{"formula": "orthorhombic ordered MnGa0.25Al0.75", "sg": "Pmmm", "case": "antiferromagnetic order between adjacent (100) planes", "xc": "MVS", "magnetization M [μB per atom]": 0.00}
{"formula": "tetragonal intermetallic CrPt4", "sg": "I4/m", "xc": "LDA", "remark": "not the ground state", "magnetization M [μB per atom]": 0.44}
{"formula": "trigonal intermetallic Mn2Fe3Al4", "sg": "P-3m1", "case": "at 8 GPa", "xc": "r2SCAN", "magnetization M [μB per atom]": 1.36}
{"formula": "orthorhombic intermetallic Co3Cu3Al2", "sg": "Amm2", "case": "biaxial ε∥ = -0.75%, (001) plane", "xc": "PBEsol", "remark": "doubtful", "magnetization M [μB per atom]": 0.29}